DFT results

Calculations on monoclinic GeSe4Te [C2/m, no. 12] with r2SCAN+rVV10 yield a formation energy of -0.12 eV per atom. Calculations on orthorhombic magnesium chromium oxide Mg2CrO4 [Pbcm, no. 57] with r2SCAN yield a formation energy of -2.42 eV per atom. Calculations on triclinic silver iridium tungsten oxide Ag2IrWO6 [P-1, no. 2] with r2SCAN yield a formation energy of -1.20 eV per atom. With r2SCAN, we obtain for triclinic cobalt gallium oxide CoGa6O [P-1, no. 2] a formation energy of -0.46 eV per atom.